DFT results

Compound	System	Method	Remark	O 1s binding energy shift without final-state effects, relative to the O average in the defect-free film [eV]
underdense amorphous InGaZnO₄ of density 4.75 g/cm³	O atom (neighbours Zn at 1.86 Å (which has 3 O), Zn at 1.93 Å (4 O), In at 2.05 Å (5 O)), defect-free, quenched sample 1	DFT-r2SCAN	not checked against measurements; a learned potential made the glass	-0.08